* reaction Al(CH3)3* → Al(CH3)2* + CH3* on Al-terminated γ-TiAl(110) precovered with 17.5 Al per nm², supercell area of 1.37 nm²: harmonic transition-state theory on rev-vdW-DF2 (remark: this method missed its lab check on clean surfaces' barriers) log10 of the reaction probability per incident gas molecule at 300 °C 0.0
* gaseous GaMe2(PH3), name: dimethyl(phosphine)gallium: binary-encounter-Bethe (BEB) theory on G0W0 levels//ωB97X-D3(BJ) (remark: not checked against measurements) electron-impact total ionization cross section (TICS) at 8 eV 0.497 Å², electron-impact total ionization cross section (TICS) at 10 eV 1.06 Å², electron-impact total ionization cross section (TICS) at 12 eV 1.91 Å², electron-impact total ionization cross section (TICS) at 15 eV 3.69 Å², electron-impact total ionization cross section (TICS) at 20 eV 7.39 Å², electron-impact total ionization cross section (TICS) at 30 eV 12.2 Å²
* amorphous In-Zn oxide (In:Zn = 1:3), O atom (bonded to 3 In and 1 Zn; 3.75 Å from the defect) at an O vacancy with one H 2.4 Å away (charge -1; as H on metal; the missing O was bonded to 1 In and 3 Zn; the metals nearest to the vacant site are In at 1.7 Å, Zn at 1.8 Å, Zn at 2.0 Å, Zn at 2.3 Å and In at 3.3 Å): HSE06 on r2SCAN geometries (remark: such values missed their lab check; a learned potential made the glass; it may ionize in a larger cell; metals trap two of the electrons, and in HSE06 such forms are almost never as stable as charge +1) nuclear quadrupole coupling constant C_Q of ¹⁷O -2.38 MHz
* the reaction AlH3(N(CH3)3)* → AlH3* + N(CH3)3* on Mo(110) precovered with 2.3 (Cp) per nm², 1.75 nm² cell: RPBE//rev-vdW-DF2 transition-state level on the energy profile, with the gas-phase reactant as zero -1.08 eV
* Si vacancy with added 4 H near the interface of SiO2 on the polar faces of 4H-SiC, interface 1 (SiO2 on the silicon face, (0001), of 4H-SiC), 0.7 Å into the 4H-SiC: r2SCAN (remark: one site in one model; this method missed its lab check) carbon-hydrogen bond length, charge state 0 1.085 angstrom, harmonic C-H stretch frequency at charge 0 3157 cm-1, anharmonic ν(C-H), q = 0 3041 cm-1, C-D stretch frequency in the harmonic approximation, charge state 0 2318 cm-1, anharmonic C-deuterium stretching vibrational frequency in the 0 charge state 2255 cm-1
* P-for-Ti substitution in amorphous Ti42Si8N50, averaged over sites: RPBE on r2SCAN geometries (remark: not checked against measurements; a learned potential made the glass; sites were chosen for an easy hop of the host's atom) vacancy-mediated migration barrier into an adjacent Ti vacancy 1.27 eV
* tetragonal hafnia (HfO2) (P42/nmc), Si_O, Δμi = 0 for all elements, relative to the elemental phases: HSE06 (remark: an unsure finite-size correction; not checked against measurements) defect formation enthalpy with the Fermi energy at midgap 1.28 eV
* amorphous In-Zn-O with In:Zn = 5:1, O atom (bonded to 3 In and 1 Zn; 3.11 Å from the defect) at an O vacancy holding two H (charge +2; as one H on metal and a hydroxyl; the missing O was bonded to 3 In; nearest metals In at 1.9 Å, In at 2.2 Å, In at 2.7 Å, In at 3.1 Å and In at 3.3 Å): HSE06 on r2SCAN geometries (remark: such values missed their lab check; a learned potential made the glass) nuclear quadrupole coupling constant C_Q of ¹⁷O 2.30 MHz